Calculated properties

[ωB97M-V/SMD//B3LYP-D4 with no outer waters] aqueous conversion of [Zn(C4H5NO4)(H2O)3] (octahedral, singlet, ligand bound by 1 amine N and 2 carboxyl O) to [Zn(C4H5NO4)(H2O)4] (octahedral, singlet, ligand bound by 1 amine N and 1 carboxyl O), balanced by liquid water; ligand, in any protonation state: iminodiacetate (remark: not checked against measurements): ΔG° at 25 °C = 34.2 kJ mol⁻¹
[r2SCAN meta-GGA] ZnO (P63mc) with Mo on 2.78% of the Zn sites (1.2×10²¹ cm⁻³), periodic array of neutral dopants, at the undoped r2SCAN lattice, site symmetry 3m, no spin-orbit coupling (remark: not checked against measurements): mean energy of the second-lowest majority-spin Mo d level in the conduction band (above the valence band edge) = 3.34 eV, bottom of the second-lowest majority-spin Mo d level in the conduction band (above the valence band edge) = 3.13 eV, top of the second-lowest majority-spin Mo d level in the conduction band (above the valence band edge) = 3.81 eV, filling of the second-lowest majority-spin Mo d level in the conduction band = 0.0 %, share on Mo of the second-lowest majority-spin Mo d level in the conduction band = 56 %